Calculated properties

compound, symmetry, case, method, remark, formation energy [eV/atom]
monoclinic U₂BiSbTe₂, #11, (2+2) SL, MACE-MPA-0 (machine-learned potential), -, -0.48
tetragonal La₂Rh₂B₂CN, #99, (1+1) SL, PBEsol, -, -0.81
Ba2Sr2Pt2AuZn, P3m1, 4 + 4 superlattice, PBEsol, -, -0.55
rhombohedral FeCoPd₃, #160, -, r2SCAN, doubtful: it includes the strain energy of another functional's geometry, -0.01
tetragonal HfZrNi₂Au₂Si₄, #115, (2+2) SL, r2SCAN-L, doubtful: it includes the strain energy of another functional's geometry, -0.37
orthorhombic Co₂CuAl₃, #65, -, SevenNet-0 (machine-learned potential), -, -0.51
Sc2CuAl3, P3m1, -, MACE-MPA-0 (machine-learned potential), -, -0.43
Nb6CoRh, P-4m2, 2 + 2 superlattice, r2SCAN-L, doubtful: it includes the strain energy of another functional's geometry, -0.16
trigonal Ti₄Ga₂GeC, #164, (1+1) SL, SevenNet-0 (machine-learned potential), -, -0.65
orthorhombic ordered Sn₀.₅Ge₀.₅Se₂, #17, (4+4) SL, MACE-MPA-0+D3(BJ) (machine-learned potential), -, -0.30
cubic LuVCo₄, #216, -, MACE-MPA-0 (machine-learned potential), -, -0.10
monoclinic MoTaO₄, #10, -, RPA@r2SCAN, -, -2.13
orthorhombic TiCu₅, #65, -, HSE06, -, 0.07
monoclinic Hf₆SnGeN₂, #12, (2+2) SL, PET-OMat-S (machine-learned potential), -, -1.03
orthorhombic Mo₄Co₂CuNi, #25, (1+1) SL, TM, doubtful: it includes the strain energy of another functional's geometry, 0.09
A15 Nb₃Rh, -, -, LDA, doubtful: it includes the strain energy of another functional's geometry, -0.26
GePoTe, P21/m, -, rev-vdW-DF2, -, 0.05
Fe3CoPt2, P2/m, -, PET-OMat-S (machine-learned potential), -, -0.15
orthorhombic Mo₂BC₂, #44, -, PET-MAD-S 1.6 (machine-learned potential), -, 0.16
tetragonal W₈CoNi, #85, (2+2) SL, PBEsol, -, 0.21
monoclinic Ir₂GaGe, #14, (2+2) SL, PET-OMat-S (machine-learned potential), -, -0.29
Ti4CoCuAl4, P4mm, 2 + 2 superlattice, PBEsol, -, -0.40
rhombohedral Hf₂CoIrNi₂Si₆, #160, (2+2) SL, PBEsol, -, -0.61
monoclinic Cd₂Mg₄S₂Te₃Se, #8, -, optB88-vdW, doubtful: it includes the strain energy of another functional's geometry, -1.00